Computed values

tetragonal zirconium(IV) oxide in #137, Ti interstitial defect, in the growth that favours it most by r2SCAN with HSE06 band edges (remark: further charges may be stable) => formation energy with Fermi level in mid gap -1.31 eV
monoclinic Ba₆Sn₂N in #14 by r²SCAN => energy above hull 0.0 meV/atom, cohesive energy 3.35 eV/atom, formation energy with spin-orbit coupling -0.737 eV/atom